Formula & Case & Functional & Remark & Result \\
\hline
clean (110) surface of copper & reaction HfCl4 → HfCl3* + Cl* at a full inhibitor layer of aniline (bound by aniline → C6H6N* + ½ H2; 3.7 per nm²), 1.08 nm² cell & rev-vdW-DF2//r2SCAN+rVV10 & not checked against measurements; the inhibitors move aside, over an unknown barrier & ΔE$_{rxn}$ (separated reactants → adsorbed products) -0.35 eV \\
amorphous SiO2 with 4.1 OH per nm² & reaction [C8H18O3P]* + Mo(CO)6 → [C8H18O3P]Mo(CO)5* + CO at a full inhibitor layer of octylphosphonic acid (bound by OctPO3H2 + OH* → PC8H18O3* + H2O; 4.1 per nm²), 1.45 nm² cell & ωB97M-V//r2SCAN+rVV10 & not checked against measurements; one patch of a glass that a learned potential made; the slab has a lower form & ΔE$_{rxn}$ (separated reactants → adsorbed products) 2.42 eV; overall reaction energy, separated reactants to separated products 2.10 eV \\
clean (0001) surface of ruthenium & reaction Ru(acac)3 → C15H20O6Ru* + H* (by C-H scission; Ru(acac)3 = tris(acetylacetonato)ruthenium) at a full inhibitor layer of (dimethylamino)trimethylsilane (bound by SiMe3(NMe2) → SiC5H14N* + ½ H2; 1.9 per nm²), 1.57 nm² cell & optB88-vdW//r2SCAN+rVV10 & not checked against measurements; the inhibitors move aside, over an unknown barrier & ΔE$_{rxn}$ (separated reactants → adsorbed products) -0.89 eV \\
amorphous HfO$_2$ surface bearing 6.7 OH groups per nm² & reaction O-H* + HfCpCl3 → O-Hf(C5H5)Cl2* + HCl (HfCpCl3 = trichloro(cyclopentadienyl)hafnium) at a full inhibitor layer of acetylacetone (enol) (bound by Hacac + OH* → C5H7O2* + H2O; 3.3 per nm²), less one molecule per cell,, 1.19 nm² cell & rev-vdW-DF2//r2SCAN+rVV10 & not checked against measurements; one patch of a glass that a learned potential made; the inhibitors move aside, over an unknown barrier & overall reaction energy, separated reactants to separated products 0.55 eV \\
amorphous InGaZnO$_4$ surface bearing 6.9 OH groups per nm² & reaction O-H* + Ru(EtCp)2 → O-Ru(EtCp)* + EtCpH (Ru(EtCp)2 = bis(ethylcyclopentadienyl)ruthenium) at a full inhibitor layer of aniline (bound by aniline + OH* → C6H6N* + H2O; 4.3 per nm²), 1.16 nm² cell & HSE06-D3(BJ)//r2SCAN+rVV10 & not checked against measurements; one patch of a glass that a learned potential made; the slab has a lower form & ΔE$_{rxn}$ (separated reactants → adsorbed products) 3.31 eV; overall reaction energy, separated reactants to separated products 2.90 eV \\
Si0.5Ge0.5(100)-(2×1), with one H on each dimer atom & reaction Si-H* + SiH3Cl → Si-SiH3* + HCl, 1.22 nm² cell & r2SCAN+rVV10 & not checked against measurements; one random arrangement of the alloy & ΔE$_{rxn}$ (separated reactants → adsorbed products) 0.49 eV; overall reaction energy, separated reactants to separated products 0.62 eV; desorption energy of the gaseous by-product 0.13 eV \\
disordered RuO2 layer on Ru(0001), with 3.8 OH per nm² (a model of ruthenium's native oxide) & reaction MoCl5 → MoCl4* + Cl* at a full inhibitor layer of aniline (bound by aniline + OH* → C6H6N* + H2O; 3.8 per nm²), 1.57 nm² cell & r2SCAN+rVV10 & not checked against measurements; its electronic state is in doubt; one patch of a glass that a learned potential made & ΔE$_{rxn}$ (separated reactants → adsorbed products) -1.09 eV \\
H-terminated Ge(100)-(2×1), one H per surface dimer atom & reaction PCl3 → PCl2* + Cl*, 1.28 nm² cell & rev-vdW-DF2//r2SCAN+rVV10 & not checked against measurements; other bonds change too & ΔE$_{rxn}$ (separated reactants → adsorbed products) -0.37 eV \\
clean (100)-oriented TiN surface & reaction Hf(MeCp)2Me2 → C14H19Hf* + H* (by C-H scission, with the H going to the surface's N; Hf(MeCp)2Me2 = dimethylbis(methylcyclopentadienyl)hafnium), 1.78 nm² cell & r2SCAN+rVV10 & not checked against measurements & ΔE$_{rxn}$ (separated reactants → adsorbed products) -0.27 eV \\
clean (110) surface of molybdenum & reaction [C4H9S]* + MoO2Cl2 → Cl* + [C4H9S]MoO2Cl* at a full inhibitor layer of butanethiol (bound by BuSH → C4H9S* + ½ H2; 5.9 per nm²), less one molecule per cell,, 1.54 nm² cell & optB88-vdW//r2SCAN+rVV10 & not checked against measurements & ΔE$_{rxn}$ (separated reactants → adsorbed products) -3.00 eV; overall reaction energy, separated reactants to separated products 1.16 eV \\
hydroxylated monoclinic ZrO2(-111), with 4.5 bridging OH per nm², carrying the product of O-H* + Ru(EtCp)(dmpd) → O-Ru(EtCp)* + Hdmpd & reaction Ru(EtCp)* + H2 → RuH(EtCp)* + H* (with that H on an atom that held the fragment), 1.33 nm² cell & r2SCAN+rVV10 & not checked against measurements; the reference surface relaxed to a lower form; the surface rearranged as it relaxed & ΔE$_{rxn}$ (separated reactants → adsorbed products) -0.77 eV \\
Si(100)-(2×1), with one H on each dimer atom, carrying the product of Ru(PhEt)(Et-chd) → Ru(PhEt)* + Et-chd & reaction RuH(PhEt)* + H2 → RuH(H2)* + PhEt, 1.18 nm² cell & r2SCAN+rVV10 & not checked against measurements; the precursor's own reaction is doubtful & overall reaction energy, separated reactants to separated products 1.77 eV \\
amorphous Al$_2$O$_3$ surface bearing 7.2 OH groups per nm² & reaction SiCl4 → SiCl3* + Cl* (with one of the surface's OH pulled off it and onto the Si in the product's settled form, so that the unit has no bond to the surface), 1.11 nm² cell & optB88-vdW//r2SCAN+rVV10 & not checked against measurements; a product has no bond to the surface, and might desorb; one patch of a glass that a learned potential made; other bonds change too; the slab has a lower form & E(adsorbed products) − E(separated reactants), with the surface annealed -1.09 eV \\
clean (110) surface of tungsten & reaction Hf(NMe2)4 → C8H23HfN4* + H* (by C-H scission; Hf(NMe2)4 = tetrakis(dimethylamido)hafnium) at a full inhibitor layer of FC6H4NH2 (bound by FC6H4NH2 → C6H5NF* + ½ H2; 2.7 per nm²), 1.48 nm² cell & r2SCAN+rVV10 & not checked against measurements; a product has no bond to the surface, and might desorb; other bonds change too & ΔE$_{rxn}$ (separated reactants → adsorbed products) -3.02 eV \\
hydroxylated (0001) surface of wurtzite ZnO with 5.6 bridging OH groups per nm² & reaction O-[C3H9Si]* + MoCl5 → O-MoCl4* + [C3H9Si]Cl at a full inhibitor layer of (dimethylamino)trimethylsilane (bound by SiMe3(NMe2) + H* → SiC3H9* + C2H7N; 2.8 per nm²), 1.44 nm² cell & optB88-vdW//r2SCAN+rVV10 & not checked against measurements; a surface atom is drawn up, over an unknown barrier; may be too low, as electrons probably enter the slab's coarsely sampled conduction band; other bonds change too; the polar slab has an unscreened field & ΔE$_{rxn}$ (separated reactants → adsorbed products) -2.07 eV; overall reaction energy, separated reactants to separated products -1.89 eV \\
β-Si$_3$N$_4$(0001) surface terminated with 6.0 Si-H and 6.0 NH groups per nm² & reaction N-H* + Hf(NMe2)4 → N-Hf(NMe2)3* + HNMe2 (Hf(NMe2)4 = tetrakis(dimethylamido)hafnium), 1.50 nm² cell & ωB97M-V//r2SCAN+rVV10 & not checked against measurements; the gaseous product is hardly bound there & ΔE$_{rxn}$ (separated reactants → adsorbed products) -0.26 eV \\